{"compound": "vacuum-separated HfO2 (100) slab containing 6 cation planes and constructed from the non-centrosymmetric orthorhombic structure (space group Pca2_1)", "system": "polar axis along c, under +1.5% biaxial strain, clean surfaces", "method": "r²SCAN+rVV10", "remark": "not checked against measurements; it may have no barrier to the lower form; only metastable", "avg. bond length (cation layer no. 1 from the surface, top/bottom avg.) [Å]": 2.057, "avg. bond length (cation layer no. 2 from the surface, top/bottom avg.) [Å]": 2.118, "avg. bond length (cation layer no. 3 from the surface, top/bottom avg.) [Å]": 2.133}
{"compound": "vacuum-separated ZrO2 (010) slab containing 6 cation planes and constructed from the non-centrosymmetric orthorhombic structure (space group Pca2_1)", "system": "polar axis along c, 1 HCl adsorbed on each surface per 27 Å² cell", "method": "r²SCAN+rVV10", "remark": "not checked against measurements", "avg. bond length (cation layer no. 1 from the surface, top/bottom avg.) [Å]": 2.167, "avg. bond length (cation layer no. 2 from the surface, top/bottom avg.) [Å]": 2.149, "avg. bond length (cation layer no. 3 from the surface, top/bottom avg.) [Å]": 2.151}
{"compound": "vacuum-separated Hf0.5Zr0.5O2 (111) slab containing 3 cation planes and constructed from the non-centrosymmetric orthorhombic structure (space group Pca2_1)", "system": "polar axis along c, alternating Hf and Zr planes, 1 OH⁻ adsorbed on the positive surface and 1 H⁺ on the negative surface per 45 Å² cell", "method": "r²SCAN+rVV10", "remark": "not checked against measurements", "average bond length in cation layer 1 from the positive polar surface [Å]": 2.141, "average bond length in cation layer 2 from the positive polar surface [Å]": 2.139, "average bond length in cation layer 3 from the positive polar surface [Å]": 2.120}